DFT results

Within r2SCAN, Mg1 Tl1 Y1 (P$\bar{6}$2m, hexagonal) is found to have an elastic constant (C11) of 110 GPa, an elastic constant (C12) of 26.9 GPa, an elastic constant (C13) of 38.8 GPa, an elastic constant (C33) of 110 GPa and an elastic constant (C44) of 56.8 GPa.
Sr3ZnRu2O9 (P-3m1) was studied in r2SCAN, where its elastic constant (C11) equals 268 GPa, its elastic constant (C12) equals 110 GPa, its elastic constant (C13) equals 107 GPa, its elastic constant (C33) equals 271 GPa, its elastic constant (C44) equals 73.5 GPa and its elastic constant (C14) equals 4.5 GPa.